First-principles data

r2SCAN predicts that the AlCr4Se8(111) surface (F-43m, No. 216) (outermost layer Cr, subsurface 3 Se and, on the other side, outermost layer Al, subsurface 4 Se) has an avg. surface energy γs of 0.52 J/m² and a mean direction-averaged surface stress (tensile positive) of 0.5 N/m.
r²SCAN+rVV10 gives the zinc-blende InP(110) surface (outermost layer InP, subsurface InP) a surface formation energy of 0.8 J/m². Measurements on it find a surface energy of 0.86 J/m² ((110) face, fracture surface energy).
r²SCAN with HSE06 band edges predicts that a Mg_Al center in α-AlAsO4 (in the growth regime where the defect forms most readily) (remark: further charges may be stable) has a charge-state +3 formation energy (EF at the VB maximum) of 3.14 eV, a charge-state +2 formation energy (EF at the VB maximum) of 2.35 eV, a charge-state +1 formation energy (EF at the VB maximum) of 3.12 eV, a charge-state 0 formation energy (EF at the VB maximum) of 2.23 eV and a charge-state -1 formation energy (EF at the VB maximum) of 4.54 eV.
r2SCAN gives the Ba3(BO3)As(11-24) surface (P63/mmc, No. 194) (outermost layer BaO, subsurface BaBOAs) an empty surface state depth below EC of 0.41 eV and an isotropic part of the surface stress tensor (positive for tension) of -0.4 N/m.
r2SCAN gives the trigonal V6C5(0001) surface (outermost layer a half layer of C, subsurface 3 V) a work function of 5.2 eV.
r2SCAN predicts that the BeZnSn2As4(101) surface (I-4, No. 82) (outermost layer a half layer of Zn, subsurface As, from the bulk band edges) has an IP of 4.9 eV.
r²SCAN with HSE06 band edges predicts that a Si_Al center in Ca2Al2Sn2O9 (Pbcn, No. 60) (remark: further charges may be stable) has a number of unpaired electrons (q = +1) of 0.00 and a number of unpaired electrons (q = 0) of 1.
r2SCAN gives the ZrAu3(021) surface (Pmmn, No. 59) (outermost layer ZrAu3, subsurface ZrAu3) a work function of 4.5 eV.
r2SCAN predicts that Mg migration by the interstitial mechanism in Al2O3 (R-3c) (corundum, charge +2) has an energy barrier for three-dimensional migration of 2.67 eV.
r²SCAN+rVV10 predicts that the (101) surface of Ba2Sc2Bi2S (I4/mmm) (ending in Bi over Sc) has a work function of 3.9 eV.
r²SCAN+rVV10 with HSE06 band edges gives a Se_As center in stibioclaudetite (SbAsO3) (P21/c, No. 14) a (-1/+1) transition level above the valence band of 2.59 eV, a (-1/+1) transition level below the conduction band of 1.91 eV, a (-3/-1) transition level above the valence band of 3.38 eV and a (-3/-1) transition level below the conduction band of 1.12 eV.
DD-RSH-CAM predicts that a La_Ta center in anosovite-type Ta3N5 (on the 8f position with (x, y, z) = (0, 0.13, 0.56)) has a (0/+4) transition level above the valence band of 0.78 eV, a (0/+4) transition level below the conduction band of 1.57 eV, a (-2/0) transition level above the valence band of 1.51 eV and a (-2/0) transition level below the conduction band of 0.84 eV.
HSE06 gives Sc on Al's site next to Sc on Al's site in wurtzite AlN (P63mc) an Eb (p-type limit, EF = Ev, energy cost of separating the pair) of -0.01 eV, an Eb (EF = Ev + Eg/2, energy cost of separating the pair) of -0.01 eV, an Eb (n-type limit, EF = Ec, energy cost of separating the pair) of 0.36 eV and an Eb (neutral defects, energy cost of separating the pair) of -0.01 eV.
r²SCAN+rVV10 predicts that the CdIn2SiAs4(001) surface (I-42m, No. 121) (outermost layer a half layer of In, subsurface 2 As, from the bulk band edges) has an IP of 4.8 eV.
r2SCAN predicts that the Sc2O2S(10-12) surface (P63/mmc, No. 194) (outermost layer Sc, subsurface O) has a surface formation energy of 1.4 J/m².
r2SCAN gives the Sr2LaTa3O11(100) surface (Immm, No. 71) (outermost layer Sr2LaTa3O11, subsurface Sr2LaTa3O11, from the bulk band edges) an IP of 5.5 eV.